Simulation summary

The (11-20) facet of tungsten ruthenium boride WRuB4 (P-6m2) (8.7 Å film) was studied in TM, where its density of states within about 0.2 eV of the Fermi level equals 0.422 states/eV per atom. the Hf-Nb-Al-Hg compound Hf3Nb6Al5Hg (Amm2) (middle pair) was studied in MACE-MPA-0 (machine-learned potential), where its interaction energy of the pair (negative for attraction) equals -0.286 eV.